First-principles data

We ran SevenNet-l3i5 (machine-learned potential) on Cl substituting for N (site 3 of 3) in TaNbCN (P3m1, trigonal) (1 in 12) and found that its ΔE_sub is 2.46 eV.
When Cu substituting for W (4-fold site) in La2W3O12 (C2/c) (1 in 6) is calculated with DFT (PBEsol), the ΔE_sub is 11.62 eV.
When Cd substituting for Al (site 1 of 2) in ordered Ga0.25Al0.75As (I-42m, tetragonal) (1 in 12) is calculated with PBEsol+D3(BJ) (remark: doubtful: it includes the strain energy of another functional's geometry), the ΔE_sub is 1.59 eV.
We ran mBEEF on Pb substituting for Ta in Ta2NbN3 (P63/mmc) (1 in 16) (remark: doubtful: it includes the strain energy of another functional's geometry) and found that its ΔE_sub is 6.50 eV.
We ran DFT (PBEsol) on Ti substituting for Mo (site 2 of 3) in NbVMo6 (P4/mmm, tetragonal) (1 in 24) and found that its ΔE_sub is -0.27 eV.
We ran DFT (r2SCAN) on Ti substituting for Fe in Be12Fe (I4/mmm, tetragonal) (1 in 4) (remark: doubtful) and found that its ΔE_sub is -2.28 eV.
When Re substituting for Mo in ZrWMo2S8 (P-6m2, hexagonal) (1 in 6) is calculated with hybrid DFT (HSE06) (remark: doubtful: it includes the strain energy of another functional's geometry), the ΔE_sub is 1.68 eV.
When S substituting for O (site 6 of 8) in triclinic bismuth orthoniobate (1 in 16) is calculated with SevenNet-l3i5 (machine-learned potential), the ΔE_sub is 3.07 eV.
When Co substituting for Cu in stannite-type copper cadmium tin sulphide (1 in 8) is calculated with SevenNet-0 (machine-learned potential), the ΔE_sub is 0.55 eV.
We ran DFT (PBEsol) on S substituting for P in aluminum monophosphide (AlP) (P42/mnm, tetragonal) (1 in 32) (remark: doubtful) and found that its ΔE_sub is 0.12 eV.
When Ge substituting for N in LiCa2NSe (P4/mmm, tetragonal) (1 in 8) is calculated with hybrid DFT (HSE06), the ΔE_sub is 4.08 eV.
We ran DFT (r2SCAN) on P substituting for N in Ta2CN (P-3m1) (1 in 8) and found that its ΔE_sub is 1.78 eV.
When Zr substituting for Ca in CaYSe2 (P4/mmm, tetragonal) (1 in 8) is calculated with r2SCAN+SOC (remark: doubtful: it includes the strain energy of another functional's geometry), the ΔE_sub is 2.31 eV.
We ran vdW-DF-C09 on Ta substituting for vanadium (site 1 of 2) in HfV2MoO6 (R3, rhombohedral) (1 in 8) (remark: doubtful: it includes the strain energy of another functional's geometry) and found that its ΔE_sub is 1.16 eV.
When La substituting for Ba in BaSrBiSbO6 (R3) (1 in 4) is calculated with DFT-LDA (remark: doubtful: it includes the strain energy of another functional's geometry), the ΔE_sub is -0.15 eV.
We ran DFT (r2SCAN) on Ti substituting for Sc in Y2ScAlO6 (R-3, rhombohedral) (1 in 4) and found that its ΔE_sub is 1.62 eV.
When Cd substituting for Zn in Mg3AuZn2 (P4/mmm, tetragonal) (1 in 8) is calculated with DFT-LDA (remark: doubtful: it includes the strain energy of another functional's geometry), the ΔE_sub is -0.12 eV.
When Si substituting for Al (site 2 of 2) in In4Al2NP5 (Pm, monoclinic) (1 in 4) is calculated with DFT (PBEsol), the ΔE_sub is 1.20 eV.
When Bi substituting for Se (6-fold site) in BaCu4Se3 (Cmcm, orthorhombic) (1 in 12) is calculated with N12 (remark: doubtful: it includes the strain energy of another functional's geometry), the ΔE_sub is 1.56 eV.
We ran optPBE-vdW on In substituting for Pt in NbPt2 (Immm, orthorhombic) (1 in 18) (remark: doubtful: it includes the strain energy of another functional's geometry) and found that its ΔE_sub is 1.08 eV.
We ran PET-OMAD-S+D3(BJ) (machine-learned potential) on P substituting for Te (next to 3 Sb) in BiSb2Te3 (P-3m1, trigonal) (1 in 18) and found that its ΔE_sub is 0.60 eV.
When Sn substituting for Mo in Cr3Si-type Mo3Al (1 in 24) is calculated with PET-OMAD-S (machine-learned potential), the ΔE_sub is 1.87 eV.
When Pd substituting for Cu in NbWMoCu (F-43m, cubic) (1 in 8) is calculated with optB88-vdW (remark: doubtful: it includes the strain energy of another functional's geometry), the ΔE_sub is -0.48 eV.
When Se substituting for Zn in copper zinc tin sulphide (Cu2ZnSnS4) (I-42m, tetragonal) (1 in 4) is calculated with hybrid DFT (HSE06), the ΔE_sub is 3.87 eV.
We ran rVV10 on O substituting for F (next to 1 Au) in CuAuF5 (C2/c, monoclinic) (1 in 20) and found that its ΔE_sub is 2.33 eV.
When Pt substituting for Cu in SrCu2O2 (I41/amd, tetragonal) (1 in 12) is calculated with DFT (r2SCAN), the ΔE_sub is 1.00 eV.
When Si substituting for Ga in Ni3Zn3Ga (R-3m, rhombohedral) (1 in 4) is calculated with r2SCAN+SOC, the ΔE_sub is -0.05 eV.
When Fe substituting for Ni in RhNiCu2Al4 (C2, monoclinic) (1 in 4) is calculated with DFT (PBEsol), the ΔE_sub is 0.54 eV.
When As substituting for S in ordered ZrS0.4Se1.6 (P-1, triclinic) (1 in 4) is calculated with rVV10, the ΔE_sub is 2.44 eV.
When Au substituting for Pd in Cs2PdH2 (Pnnm, orthorhombic) (1 in 6) is calculated with SevenNet-0+D3(BJ) (machine-learned potential), the ΔE_sub is -0.05 eV.
We ran DFT (r2SCAN) on Sc substituting for Cu in chalcopyrite copper aluminum selenide (1 in 8) and found that its ΔE_sub is 0.45 eV.
We ran DFT (PBEsol) on Zn substituting for Mg in MgHfN2 (I41/amd, tetragonal) (1 in 8) and found that its ΔE_sub is 2.28 eV.